With full matrix elements in PBEsol, on HSE06's bands, we obtain for Zn2GeSiN4 (I-4, #82) (carriers: electrons) an electron mobility from full matrix elements of 670 cm²/(V s). Calculations on chalcopyrite copper thiogallate (I-42d, #122) (carriers: both) with full matrix elements in PBEsol, on HSE06's bands yield an electron mobility from full matrix elements of 900 cm²/(V s) and a hole mobility from full matrix elements of 100 cm²/(V s).